Computed values

Task: estimate the r2SCAN result for Li2CaI4 [Cmmm].
Answer: lowest ω$_{opt}$(Γ) (< 0 if imaginary) 34.60 1/cm, orientationally averaged electronic relative permittivity ε$_{r}$,∞ 3.636 and polarization-averaged long-wavelength refractive index 1.907

Q: What does HSE06 give for wurtzite BeO [P63mc] (+5.4% shear strain between [0001] and [1-100])?
A: The calculated bandgap energy is 9.36 eV.
In the lab, unstrained BeO (P63mc) shows a band gap of 10.6 eV.

Task: estimate the SOGGA result for tetragonal Cu1 K1 O2 Rb2 [I4/mmm, #139].
Answer: K$_{0}$ 31 GPa

Q: What does SOGGA11 give for SnGeTiO6 [P312]?
A: The K$_{0}$ is 181 GPa.

Task: estimate the PBEsol+SOC result for Zr2MoCu [Fm-3m].
Answer: calculated bandgap energy 0.00 eV

Task: estimate the r2SCAN result for orthorhombic Al1 Ba1 Pd1 Zn2 [Imm2, #44] (at 2 GPa).
Answer: a-axis lattice constant 4.559 Å, lattice parameter b 4.464 Å, cell parameter along the c axis 10.42 Å, mass per unit volume 6.286 g cm⁻³, mean nearest-neighbour distance 2.713 Å and average nearest-neighbor distance at the 5-coordinate Al site 2.589 Å

Task: estimate the PBEsol result for tetragonal ordered K$_{2}$S$_{0.5}$Se$_{0.5}$ [P4/mmm, #123].
Answer: V/N 34.4 Å^3/atom

Task: estimate the HSE06 result for rhombohedral Cu1 Pd1 Sr2 [R3m, #160].
Answer: lowest ω$_{opt}$(Γ) (< 0 if imaginary) 70.96 1/cm